{"formula": "V5MnRu6", "sg": "No. 65", "xc": "r²SCAN", "average Bader volume per V atom [Å^3]": 9.3, "average Bader volume per Mn atom [Å^3]": 10.2, "average Bader volume per Ru atom [Å^3]": 17.4}
{"formula": "Pb2VO(PO4)2", "sg": "P21/c", "xc": "r²SCAN+U", "average Bader volume per Pb atom [Å^3]": 23.0, "average Bader volume per V atom [Å^3]": 7.4, "average Bader volume per P atom [Å^3]": 2.8, "average Bader volume per O atom [Å^3]": 14.9}
{"formula": "La3GeBi", "sg": "No. 63", "xc": "r²SCAN+rVV10", "average Bader volume per La atom [Å^3]": 28.2, "average Bader volume per Ge atom [Å^3]": 35.1, "average Bader volume per Bi atom [Å^3]": 45.3}
{"formula": "AgMo6Te6", "sg": "No. 12", "xc": "r²SCAN+rVV10", "average Bader volume per Ag atom [Å^3]": 20.1, "average Bader volume per Mo atom [Å^3]": 15.2, "average Bader volume per Te atom [Å^3]": 35.8}
{"formula": "LaPdAuSn2", "sg": "P21/m", "xc": "r²SCAN", "average Bader volume per La atom [Å^3]": 23.9, "average Bader volume per Pd atom [Å^3]": 23.1, "average Bader volume per Au atom [Å^3]": 25.0, "average Bader volume per Sn atom [Å^3]": 22.6}
{"formula": "Zr2Ni3PtSi4", "sg": "No. 115", "xc": "r²SCAN", "average Bader volume per Zr atom [Å^3]": 13.8, "average Bader volume per Ni atom [Å^3]": 14.1, "average Bader volume per Pt atom [Å^3]": 21.9, "average Bader volume per Si atom [Å^3]": 12.3}
{"formula": "Ca2Pd2Au", "sg": "No. 71", "xc": "r²SCAN", "average Bader volume per Ca atom [Å^3]": 14.1, "average Bader volume per Pd atom [Å^3]": 25.4, "average Bader volume per Au atom [Å^3]": 28.7}
{"formula": "Ba2Zn2O2TeSe", "sg": "No. 156", "xc": "r²SCAN", "average Bader volume per Ba atom [Å^3]": 26.9, "average Bader volume per Zn atom [Å^3]": 15.1, "average Bader volume per O atom [Å^3]": 17.9, "average Bader volume per Te atom [Å^3]": 41.2, "average Bader volume per Se atom [Å^3]": 34.8}
{"formula": "bismuth scandate", "sg": "No. 62", "xc": "r²SCAN", "average Bader volume per Bi atom [Å^3]": 19.3, "average Bader volume per Sc atom [Å^3]": 8.4, "average Bader volume per O atom [Å^3]": 13.7}
{"formula": "Mg6RhCu5", "sg": "No. 65", "xc": "r²SCAN", "average Bader volume per Mg atom [Å^3]": 5.7, "average Bader volume per Rh atom [Å^3]": 29.2, "average Bader volume per Cu atom [Å^3]": 23.5}
{"formula": "FeInGaF6", "sg": "C2", "xc": "r²SCAN+U", "average Bader volume per Fe atom [Å^3]": 10.2, "average Bader volume per In atom [Å^3]": 30.9, "average Bader volume per Ga atom [Å^3]": 6.5, "average Bader volume per F atom [Å^3]": 15.7}
{"formula": "MnFe3P2", "sg": "No. 26", "xc": "r²SCAN", "average Bader volume per Mn atom [Å^3]": 9.8, "average Bader volume per Fe atom [Å^3]": 10.1, "average Bader volume per P atom [Å^3]": 14.0}
{"formula": "CaIr2ZnSi", "sg": "No. 129", "xc": "r²SCAN", "average Bader volume per Ca atom [Å^3]": 12.6, "average Bader volume per Ir atom [Å^3]": 24.8, "average Bader volume per Zn atom [Å^3]": 13.8, "average Bader volume per Si atom [Å^3]": 9.4}
{"formula": "Rb2Rh(NO3)5·H2O", "sg": "P-1", "xc": "r²SCAN", "average Bader volume per Rb atom [Å^3]": 26.3, "average Bader volume per Rh atom [Å^3]": 11.9, "average Bader volume per N atom [Å^3]": 5.7, "average Bader volume per H atom [Å^3]": 1.7, "average Bader volume per O atom [Å^3]": 15.1}
{"formula": "TiSnS4", "sg": "No. 12", "xc": "r²SCAN+rVV10", "average Bader volume per Ti atom [Å^3]": 8.9, "average Bader volume per Sn atom [Å^3]": 14.0, "average Bader volume per S atom [Å^3]": 26.5}
{"formula": "Ba2In2Sn3", "sg": "No. 12", "xc": "r²SCAN", "average Bader volume per Ba atom [Å^3]": 29.7, "average Bader volume per In atom [Å^3]": 31.4, "average Bader volume per Sn atom [Å^3]": 35.2}
{"formula": "BaMnSe2", "sg": "No. 14", "xc": "r²SCAN+rVV10", "average Bader volume per Ba atom [Å^3]": 28.4, "average Bader volume per Mn atom [Å^3]": 15.6, "average Bader volume per Se atom [Å^3]": 39.7}
{"formula": "V4W3Mo4", "sg": "No. 12", "xc": "r²SCAN", "average Bader volume per V atom [Å^3]": 10.9, "average Bader volume per W atom [Å^3]": 18.1, "average Bader volume per Mo atom [Å^3]": 16.3}
{"formula": "ErMn2", "sg": "No. 194", "xc": "r²SCAN", "average Bader volume per Er atom [Å^3]": 17.8, "average Bader volume per Mn atom [Å^3]": 20.3}
{"formula": "Sc2MgPd4Ga", "sg": "No. 123", "xc": "r²SCAN", "average Bader volume per Sc atom [Å^3]": 10.2, "average Bader volume per Mg atom [Å^3]": 5.7, "average Bader volume per Pd atom [Å^3]": 22.5, "average Bader volume per Ga atom [Å^3]": 14.7}
{"formula": "Ag2CuPt2O6", "sg": "No. 12", "xc": "r²SCAN+U", "average Bader volume per Ag atom [Å^3]": 24.0, "average Bader volume per Cu atom [Å^3]": 9.1, "average Bader volume per Pt atom [Å^3]": 12.8, "average Bader volume per O atom [Å^3]": 11.9}
{"formula": "La2EuGe2S8", "sg": "No. 9", "xc": "r²SCAN+rVV10", "average Bader volume per La atom [Å^3]": 21.3, "average Bader volume per Eu atom [Å^3]": 21.0, "average Bader volume per Ge atom [Å^3]": 12.0, "average Bader volume per S atom [Å^3]": 29.0}
{"formula": "1212-type TlBa2PrCu2O7", "xc": "r²SCAN+U", "average Bader volume per Tl atom [Å^3]": 19.5, "average Bader volume per Ba atom [Å^3]": 22.1, "average Bader volume per Pr atom [Å^3]": 15.8, "average Bader volume per Cu atom [Å^3]": 10.3, "average Bader volume per O atom [Å^3]": 13.2}
{"formula": "AuSn3P", "sg": "P21/m", "xc": "r²SCAN+rVV10", "average Bader volume per Au atom [Å^3]": 26.1, "average Bader volume per Sn atom [Å^3]": 24.1, "average Bader volume per P atom [Å^3]": 26.4}